DFT results

With r2SCAN meta-GGA, we obtain for MgZnCd2O4 [Cmc21] (-1.2% biaxial strain in the (010) plane) an E(ε) − E(0) of 1.575 meV/atom and an avg. in-plane stress (+ = tension) of -1.453 GPa.
With PET-MAD-S 1.6 (machine-learned potential), we obtain for a sheet of TiSnSe4 (+1.6% biaxial strain in its plane) an E(ε) − E(0) of 4.762 meV/atom and an average in-plane stress (tensile positive) of 1.166 N/m.